Formula & Space group & Case & Functional & Remark & Result \\
\hline
WPN & P63mc & interstitial H (H_i) & r2SCAN, against HSE06's band edges & - & EC − ED 0.13 eV; acceptor charge transition level referenced to the VBM 1.39 eV; min(ET − EV, EC − ET) for the deepest defect level 0.13 eV; defect formation energy of interstitial hydrogen in the +1 charge state for EF at the top of the valence band 1.49 eV \\
stannite Cu2CdGeSe4 & I-42m & interstitial H & a hydrogen-like model (on r2SCAN's band mass) & a hydrogen-like estimate & EC − ED 0.01 eV; min(ET − EV, EC − ET) for the deepest defect level 0.01 eV \\
ordered Mg0.25Zn0.75Te & P-43m & interstitial H (H_i) & r2SCAN+rVV10, against HSE06's band edges & - & EC − ED 1.30 eV; acceptor charge transition level referenced to the VBM 1.08 eV; min(ET − EV, EC − ET) for the deepest defect level 1.08 eV; defect formation energy of interstitial hydrogen in the +1 charge state for EF at the top of the valence band 1.05 eV \\
Ba3In(BO3)3 & R-3 & Be dopant on a B site (BeB) & r2SCAN, against HSE06's band edges & - & EC − ED 4.54 eV; acceptor charge transition level referenced to the VBM 1.32 eV; min(ET − EV, EC − ET) for the deepest defect level 1.32 eV \\